Simulation summary

Compound, Case, Theory, Remark, ¹⁷O QCC (C_Q) [MHz], Electric-field-gradient (EFG) asymmetry η
amorphous InGaZnO₄ cooled from the melt at 3 K/ps, "O atom (of a hydroxyl; neighbours Zn at 2.13 Å (which has 4 O), In at 2.20 Å (6 O), In at 2.20 Å (5 O); H at 0.980 Å; 0.98 Å from the defect) at an O vacancy holding two H (charge +2; as one H on metal and a hydroxyl; the missing O was bonded to 2 In and 1 Ga; nearest metals Ga at 1.9 Å, In at 2.0 Å, In at 2.3 Å, Ga at 3.3 Å and Zn at 3.6 Å)", r²SCAN, such values missed their lab check; a learned potential made the glass, -5.61, 0.48